At the an optimally tuned hybrid (PBE-based, with a spin-orbit correction) level, tetragonal Pb<sub>2</sub>CsBr<sub>5</sub> [I4/mcm] shows a min. direct gap minus E<sub>g</sub> (optimally tuned hybrid DFT) of 0.22 eV.
According to an optimally tuned hybrid (PBE-based), cubic BeLi<sub>2</sub>F<sub>4</sub> [Fd-3m] has a min. direct gap minus E<sub>g</sub> (optimally tuned hybrid DFT) of 0.02 eV, a tuned percentage of short-range HF exchange of 47.7 % and a spread Ω of the Wannier function used in the optimal tuning of 0.54 Å².
According to an optimally tuned hybrid (PBE-based), danburite (CaSi<sub>2</sub>B<sub>2</sub>O<sub>8</sub>) has a min. direct gap minus E<sub>g</sub> (optimally tuned hybrid DFT) of 0.00 eV, a tuned percentage of short-range HF exchange of 37.0 % and a spread Ω of the Wannier function used in the optimal tuning of 0.81 Å².
At the an optimally tuned hybrid (PBE-based, with a spin-orbit correction) level, double perovskite TaLuBa<sub>2</sub>O<sub>6</sub> shows a min. direct gap minus E<sub>g</sub> (optimally tuned hybrid DFT) of 0.00 eV.